DFT results

Sr6RhSb2, (10-10) film, about 8 Å thick (on the ordered crystal's own axes), with Ba for the outermost Sr by PBEsol -> work function 2.2 eV